Computed values

According to LAK, SnTiPb<sub>2</sub>O<sub>6</sub> (P4/mmm) (remark: doubtful: it includes the strain energy of another functional's geometry) has a heat of formation of -2.19 eV per atom.
According to SevenNet-0 (machine-learned potential), GaInPSb (Pmn2<sub>1</sub>) has a heat of formation of -0.18 eV per atom.
At the RPBE level, CuLaO<sub>2</sub> (P3m1) (remark: doubtful: it includes the strain energy of another functional's geometry) shows a heat of formation of -1.83 eV per atom.
At the PBE level, Nb<sub>2</sub>BiCsO<sub>7</sub> (P4/mmm) (remark: doubtful: it includes the strain energy of another functional's geometry) shows a heat of formation of -2.16 eV per atom.
According to PBE, Y<sub>2</sub>Se<sub>2</sub>HI (Pmm2) (remark: doubtful: it includes the strain energy of another functional's geometry) has a heat of formation of -1.49 eV per atom.
At the SevenNet-l3i5 (machine-learned potential) level, Hf<sub>2</sub>In<sub>2</sub>O<sub>7</sub> (C2/m) shows a heat of formation of -2.53 eV per atom.
At the SCAN level, NbCrO<sub>4</sub> (Cmcm) (remark: not the ground state; doubtful: it includes the strain energy of another functional's geometry) shows a heat of formation of -2.71 eV per atom.
At the r²SCAN level, Ni<sub>3</sub>Co<sub>3</sub>FeMn (R-3m) (remark: doubtful: it includes the strain energy of another functional's geometry) shows a heat of formation of -0.07 eV per atom.
According to PBE, SnCuAg<sub>2</sub> (P3m1) has a heat of formation of 0.15 eV per atom.
At the rev-vdW-DF2 level, PtZrS<sub>2</sub>Se<sub>2</sub> (P3m1) shows a heat of formation of -0.96 eV per atom.
According to PBE, HfPbO<sub>3</sub> (P4mm) (remark: doubtful: it includes the strain energy of another functional's geometry) has a heat of formation of -2.48 eV per atom.
At the PBE level, TiWCN (P2/m) (remark: doubtful: it includes the strain energy of another functional's geometry) shows a heat of formation of -0.65 eV per atom.
At the rev-vdW-DF2 level, ZrGeO<sub>4</sub> (P-4m2) shows a heat of formation of -2.50 eV per atom.
At the MACE-MPA-0 (machine-learned potential) level, HfBi<sub>2</sub>BaO<sub>6</sub> (R32) shows a heat of formation of -2.09 eV per atom.
At the r²SCAN level, Ga<sub>4</sub>PAs<sub>3</sub> (P-4m2) shows a heat of formation of -0.47 eV per atom.
According to r²SCAN, Ru<sub>3</sub>SiGe<sub>4</sub> (P3m1) has a heat of formation of 0.10 eV per atom.
According to r²SCAN, Cd<sub>4</sub>La (I4/mmm) has a heat of formation of -0.30 eV per atom.
At the SevenNet-0 (machine-learned potential) level, Cr<sub>2</sub>TaTiC<sub>2</sub> (P4mm) shows a heat of formation of -0.53 eV per atom.
According to PBE, Sn<sub>2</sub>AlAgK<sub>4</sub> (C2/m) (remark: doubtful: it includes the strain energy of another functional's geometry) has a heat of formation of -0.16 eV per atom.
According to PBEsol, BiCd<sub>3</sub>As (Cmme) has a heat of formation of 0.14 eV per atom.
At the MACE-MPA-0 (machine-learned potential) level, Na<sub>3</sub>InSe<sub>2</sub> (Pmmm) shows a heat of formation of -0.64 eV per atom.
According to PBE+D3(BJ), AlAuPBr (R3m) has a heat of formation of -0.25 eV per atom.
At the PET-OMat-S (machine-learned potential) level, MnPdNiIn (F-43m) shows a heat of formation of -0.22 eV per atom.
At the r²SCAN level, SnHfCd<sub>2</sub>O<sub>6</sub> (C2/m) shows a heat of formation of -2.19 eV per atom.
At the PET-OMAD-S (machine-learned potential) level, TaHfSi (Ima2) shows a heat of formation of -0.70 eV per atom.
According to PBEsol, PtSnS<sub>4</sub> (P3m1) (remark: doubtful: it includes the strain energy of another functional's geometry) has a heat of formation of -0.41 eV per atom.
At the PBEsol level, Pb<sub>2</sub>SbI (P3m1) shows a heat of formation of -0.25 eV per atom.
At the PBEsol level, Cd<sub>3</sub>Mg<sub>3</sub>S<sub>4</sub>Se<sub>2</sub> (Cm) shows a heat of formation of -0.94 eV per atom.
At the LDA level, Ba<sub>8</sub>NBi<sub>4</sub>F (C2/m) shows a heat of formation of -1.32 eV per atom.
At the PBE level, NbZrPb<sub>2</sub>O<sub>6</sub> (P4/mmm) (remark: doubtful: it includes the strain energy of another functional's geometry) shows a heat of formation of -2.22 eV per atom.
At the PBE level, BiMgScSb (P4/nmm) shows a heat of formation of -0.40 eV per atom.
Experiment gives MnMoO4 (C2/m) a formation enthalpy of -284.8 kcal/mol (298 K, solution calorimetry). At the PBE level, MnMoO<sub>4</sub> (Cmmm) (remark: doubtful) shows a heat of formation of -1.88 eV per atom.